First-principles data

amorphous InGaZnO_x (In/Ga/Zn molar ratio 1/2/1), O atom (bonded to 1 In and 2 Ga; 2.69 Å from the defect) at interstitial H (charge -1; as a hydroxyl; nearest metals Ga at 2.3 Å, Zn at 2.3 Å, In at 2.6 Å, Ga at 2.8 Å and Ga at 3.0 Å) by LAK on r2SCAN geometries (remark: such values missed their lab check; a learned potential made the glass; it may ionize in a larger cell; metals trap two of the electrons, and in HSE06 such forms are almost never as stable as charge +1) -> quadrupole coupling C_Q of ¹⁷O 3.90 MHz
low-density amorphous InGaZnO<sub>4</sub> (5.53 g/cm³), O atom (bonded to 2 In and 2 Zn at 2.07 to 2.17 Å), pristine, quenched model 5 by LAK on r2SCAN geometries (remark: such values missed their lab check; a learned potential made the glass) -> quadrupole coupling C_Q of ¹⁷O 4.12 MHz
amorphous InGaZnO_x (In/Ga/Zn molar ratio 3/1/1), O atom (of a hydroxyl; neighbours In at 2.13 Å (which has 6 O), In at 2.35 Å (6 O), In at 2.63 Å (6 O); H at 0.991 Å; 0.99 Å from the defect) at an O vacancy holding two H (charge +2; as one H on metal and a hydroxyl; the missing O was bonded to 3 In; nearest metals In at 1.8 Å, In at 2.5 Å, In at 2.7 Å, Zn at 3.3 Å and In at 3.5 Å) by HSE06 on r2SCAN geometries (remark: such values missed their lab check; a learned potential made the glass; the sign means little, as η is near 1) -> quadrupole coupling C_Q of ¹⁷O 4.83 MHz, field-gradient asymmetry η 0.93
amorphous-phase Ga<sub>2</sub>O<sub>3</sub>, O atom (bonded to 3 Ga; 3.51 Å from the defect) at an O vacancy holding two H (charge 0; as two H on metals; the missing O was bonded to 4 Ga; nearest metals Ga at 1.8 Å, Ga at 2.1 Å, Ga at 2.2 Å, Ga at 2.3 Å and Ga at 3.2 Å) by LAK on r2SCAN geometries (remark: such values missed their lab check; a learned potential made the glass) -> quadrupole coupling C_Q of ¹⁷O 6.67 MHz
a-InGaO (In:Ga = 1:1), O atom (bonded to 3 In at 2.07 to 2.28 Å), pristine, quenched model 2 by r2SCAN with semicore states (remark: such values missed their lab check; a learned potential made the glass) -> quadrupole coupling C_Q of ¹⁷O 4.00 MHz
a-InZnO (In:Zn = 5:1), O atom (bonded to 3 In; 3.62 Å from the defect) at interstitial H (charge -1; as a hydroxyl; nearest metals Zn at 2.4 Å, Zn at 2.5 Å, In at 2.7 Å, In at 2.7 Å and In at 3.5 Å) by r²SCAN (remark: such values missed their lab check; a learned potential made the glass; it may ionize in a larger cell; metals trap two of the electrons, and in HSE06 such forms are almost never as stable as charge +1; includes a lasting rearrangement of the glass) -> quadrupole coupling C_Q of ¹⁷O 4.84 MHz, field-gradient asymmetry η 0.80
amorphous In-Ga-Zn oxide (In:Ga:Zn = 5:1:3), O atom (bonded to 1 Ga and 2 Zn at 1.84 to 1.95 Å), defect-free, quenched sample 3 by LAK on r2SCAN geometries (remark: such values missed their lab check; a learned potential made the glass) -> quadrupole coupling C_Q of ¹⁷O 4.14 MHz
amorphous InGaZnO_x (In/Ga/Zn molar ratio 1/4/1), O atom (neighbours Ga at 1.87 Å (which has 4 O), Ga at 1.95 Å (4 O), Ga at 2.14 Å (5 O), Ga at 2.30 Å (6 O); 3.93 Å from the defect) at an O vacancy holding one H (charge +1; as H on metal; the missing O was bonded to 1 In and 2 Ga; nearest metals Ga at 1.9 Å, In at 2.5 Å, Ga at 2.9 Å, Ga at 2.9 Å and Ga at 3.3 Å) by LAK on r2SCAN geometries (remark: such values missed their lab check; a learned potential made the glass) -> quadrupole coupling C_Q of ¹⁷O 4.07 MHz, field-gradient asymmetry η 0.79
amorphous Ga-Zn oxide (Ga:Zn = 1:5), O atom (bonded to 4 Zn; 3.01 Å from the defect) at an O vacancy (charge 0; the missing O was bonded to 4 Zn; nearest metals Zn at 1.5 Å, Zn at 1.7 Å, Zn at 2.0 Å, Zn at 2.1 Å and Zn at 2.8 Å) by HSE06 on r2SCAN geometries (remark: such values missed their lab check; a learned potential made the glass) -> quadrupole coupling C_Q of ¹⁷O 2.34 MHz
amorphous InGaZnO_x (In/Ga/Zn molar ratio 1/1/2), O atom (bonded to 1 Ga and 3 Zn; 2.99 Å from the defect) at an O vacancy holding one H (charge +1; as H on metal; the missing O was bonded to 1 In, 1 Ga and 2 Zn; nearest metals Zn at 2.0 Å, Zn at 2.0 Å, In at 2.2 Å, Ga at 2.5 Å and Zn at 3.4 Å) by HSE06 on r2SCAN geometries (remark: such values missed their lab check; a learned potential made the glass) -> quadrupole coupling C_Q of ¹⁷O 3.36 MHz
amorphous InGaZnO_x (In/Ga/Zn molar ratio 1/3/2), O atom (bonded to 2 Ga and 1 Zn; 2.83 Å from the defect) at an O vacancy (charge +2; the missing O was bonded to 3 Ga; nearest metals Ga at 1.7 Å, Ga at 1.9 Å, Zn at 3.1 Å, Zn at 3.3 Å and Ga at 3.4 Å) by HSE06 on r2SCAN geometries (remark: such values missed their lab check; a learned potential made the glass; includes a lasting rearrangement of the glass; the sign means little, as η is near 1) -> quadrupole coupling C_Q of ¹⁷O -3.87 MHz
amorphous InGaZnO_x (In/Ga/Zn molar ratio 4/2/3), O atom (bonded to 2 In and 2 Zn at 1.98 to 2.25 Å), pristine, quenched model 3 by LAK on r2SCAN geometries (remark: such values missed their lab check; a learned potential made the glass; the sign means little, as η is near 1) -> quadrupole coupling C_Q of ¹⁷O 1.91 MHz
amorphous-phase In<sub>2</sub>O<sub>3</sub>, O atom (bonded to 4 In; 3.39 Å from the defect) at interstitial H (charge +1; as a hydroxyl; nearest metals In at 2.7 Å, In at 2.8 Å, In at 3.1 Å, In at 3.2 Å and In at 3.2 Å) by r²SCAN (remark: such values missed their lab check; a learned potential made the glass; includes a lasting rearrangement of the glass) -> quadrupole coupling C_Q of ¹⁷O 2.88 MHz, field-gradient asymmetry η 0.12
amorphous In-Ga oxide (In:Ga = 1:5), O atom (neighbours Ga at 1.82 Å (which has 4 O), Ga at 1.88 Å (4 O), Ga at 2.04 Å (4 O); 2.3 Å from the defect) at an O vacancy (charge 0; the missing O was bonded to 3 Ga; nearest metals Ga at 1.5 Å, Ga at 1.6 Å, Ga at 2.2 Å, Ga at 3.5 Å and Ga at 3.9 Å) by LAK on r2SCAN geometries (remark: such values missed their lab check; a learned potential made the glass; the sign means little, as η is near 1) -> quadrupole coupling C_Q of ¹⁷O -4.82 MHz, field-gradient asymmetry η 0.93
amorphous InGaZnO_x (In/Ga/Zn molar ratio 1/3/6), O atom (bonded to 2 Ga and 1 Zn; 1.76 Å from the defect) at interstitial H (charge -1; as a hydroxyl; nearest metals Zn at 2.5 Å, Zn at 2.5 Å, Zn at 2.6 Å, Zn at 2.8 Å and Zn at 3.0 Å) by r²SCAN (remark: such values missed their lab check; a learned potential made the glass; it may ionize in a larger cell; metals trap two of the electrons, and in HSE06 such forms are almost never as stable as charge +1) -> quadrupole coupling C_Q of ¹⁷O 3.51 MHz, field-gradient asymmetry η 0.24
a-InZnO (In:Zn = 1:3), O atom (bonded to 2 In and 2 Zn; 3.13 Å from the defect) at an O vacancy (charge +2; the missing O was bonded to 4 In; nearest metals In at 2.2 Å, In at 2.5 Å, In at 2.6 Å, In at 2.6 Å and Zn at 2.9 Å) by r²SCAN (remark: such values missed their lab check; a learned potential made the glass) -> quadrupole coupling C_Q of ¹⁷O 2.67 MHz, field-gradient asymmetry η 0.74